{"formula": "Li2CeLuF8", "sg": "I-4", "xc": "r²SCAN+U", "site moments (Ce) [μB]": 0.94}
{"formula": "TiHf", "sg": "#63", "xc": "r²SCAN", "site moments (Hf) [μB]": -0.05, "site moments (Ti) [μB]": 0.20}
{"formula": "RuMnCa2O6", "sg": "#14", "xc": "r²SCAN+U", "site moments (Mn) [μB]": 3.18, "site moments (Ru) [μB]": -1.36}
{"formula": "Au2Pd3Mn3", "sg": "#65", "xc": "r²SCAN", "site moments (Au) [μB]": 0.06}
{"formula": "PbEu2I6", "sg": "R-3m", "xc": "r²SCAN+rVV10", "site moments (Eu) [μB]": 6.93}
{"formula": "Mn3Nb2Hf", "sg": "#123", "xc": "r²SCAN", "site moments (Hf) [μB]": -0.06, "site moments (Nb) [μB]": -0.12}
{"formula": "Y3Mn2Fe7", "sg": "R-3m", "xc": "r²SCAN", "site moments (Mn) [μB]": 3.50}
{"formula": "Fe2RhAu", "sg": "Pmmm", "xc": "r²SCAN", "site moments (Fe) [μB]": 3.23, "site moments (Rh) [μB]": 0.83, "site moments (Au) [μB]": 0.08}